Computed values

Q: What does PET-OMat-S (machine-learned potential) give for Sr2CoGa2O6 (C2/m)?
A: The cell volume per atom is 14.3 Å³ per atom.

In the lab, ZnSiAs2 (I-42d) shows a formation enthalpy of -92.9 kJ/mol.
Q: What does PBEsol give for ZnSiAs2 (Pna2_1)?
A: The formation enthalpy is -0.16 eV atom⁻¹.

Q: What does B1WC give for 18R-ZnS?
A: The median optical transition energy E_med is 7.465 eV.

Q: What does LDA give for CuGaSi2O6 (R3) (-1% (0001) biaxial strain)?
A: The strain energy per atom is 3.173 meV atom⁻¹ and the average of the two in-plane principal stresses (tension taken as positive) is -5.504 GPa.

Task: estimate the PBEsol result for In3Ga4P6As (Cm) (-1.5% (100) biaxial strain).
Answer: harmonic average of the effective mass of holes over crystal directions 0.164 m_0, strain energy per atom 4.901 meV atom⁻¹ and average of the two in-plane principal stresses (tension taken as positive) -2.274 GPa

Task: estimate the PBEsol result for LaCrSi (P4/nmm).
Answer: calculated bandgap energy 0.00 eV

Q: What does HSE06 give for Ba3Ag2Bi4 (C2/m) (remark: without LO-TO splitting)?
A: The highest Γ-point phonon frequency is 138 1/cm.

Task: estimate the MACE-MPA-0 (machine-learned potential) result for CsYbO2 (R-3m) (remark: doubtful: it relaxed to a cell whose proportions differ from the given one's by over 8%).
Answer: formation enthalpy -1.98 eV atom⁻¹